Computed values

crystal; space group; case; method; remark; calculated E_gap [eV]
PdSnTe; F-43m; -; HISS+SOC; -; 0.0
B2 C1 Te1; I-42d; -; evGW0@r²SCAN; -; 0.9
In1 Sb1 Te4; C2/m; -; hybrid DFT (HSE06); -; 0.0
B11 TiAg; P4/nmm; [100], [001] shear strain component = +1.2%; OFR2; -; 0.0
Cu2 Si1 Te3; Imm2; -; HISS; doubtful; 0.3
N2 Nb1 Zr1; P4/mmm; -; HSE12s; -; 0.0
Cu2 In1 Ta2; I4/mmm; -; hybrid DFT (HSE06); -; 0.0
Au2 Ca1 Si1; R-3m; fixed CaCu2Si cell; optB86b-vdW; -; 0.0
Cd1 Mg3 O4; Imm2; -; RS-DDH; -; 4.3
Pd1 Ru5 Si4; P4/mmm; fixed Ru5GeSi4 cell; WC; -; 0.0
VWS4; Amm2; -; r²SCAN+SOC; -; 0.0
Mg3 N1 Zn1; Pm-3m; -; HSE03; -; 0.0
KN3 (potassium azide); R-3m; -; GW (G0W0@r²SCAN); -; 7.2
As1 Ge2 P1 Ru4 Sr2; Amm2; biaxial ε_∥ = +1%, (100) plane; MGGAC; -; 0.0
CuV2O6; P-1; -; DFT (PBEsol); -; 0.5
B2 Cd1 O6 Pb1; R-3; -; GW (G0W0@r²SCAN); -; 2.8